zinc-blende carborundum, Co incorporated on the Si sublattice (Co(Si)), M_tot = 4 μ_B at q = -1, M_tot = 3 μ_B at q = -2; DFT-r2SCAN (remark: the spin is unsure; such barriers missed their lab check, and real ones can be far lower); classical thermal barrier for electron capture from the 1D configuration-coordinate model, starting charge state -1 0.05 eV; Marcus barrier for conduction-band electron capture by the -1 charge state 0.05 eV
beta-Ga2O3 [C2/m], Ca on Ga's site next to a vacancy of Ga, on the Ga site with 4 O neighbours at a mean 1.84 Å and the Ga site with 4 O neighbours at a mean 1.84 Å, net spin 4 μB at charge +2 and 3 μB at charge +1, in a metastable form at charge +1; DD-r2SCAN (remark: it has rearranged away from the named sites; one charge is never the lowest (negative U); the same atoms are lower as another defect; the spin is unsure; the host also self-traps holes; from an extrapolated curve; such barriers missed their lab check, and real ones can be far lower); classical hole capture barrier at charge +1 from the configuration coordinate diagram 0.01 eV
cubic Y2O3 [Ia-3], Ni on Y's site, on the Y site with 6 O neighbours at a mean 2.28 Å, net spin 1 μB at charge 0 and 2 μB at charge -1; DFT-r2SCAN (remark: the carrier changes its orbital on the way; such barriers missed their lab check, and real ones can be far lower); classical thermal barrier for electron capture from the 1D configuration-coordinate model, starting charge state 0 0.98 eV; Marcus barrier for conduction-band electron capture by the 0 charge state 1.23 eV
bixbyite indium sesquioxide [Ia-3], H–C defect pair (H(i)–C(O)), M_tot = 1 μ_B at q = +2, M_tot = 0 μ_B at q = +1; DFT-HSE06 (remark: it has rearranged away from the named sites; one charge is never the lowest (negative U); a lower electronic state was found; such barriers missed their lab check, and real ones can be far lower); classical thermal barrier for electron capture from the 1D configuration-coordinate model, starting charge state +2 0.07 eV; Marcus barrier for conduction-band electron capture by the +2 charge state 0.06 eV